formula & method & remark & ΔE(O*) [eV] \\
\hline
Os(0001) at +1.8% strain, 280 °C, 10000 Pa & RPBE & counted from water less hydrogen & -0.18 \\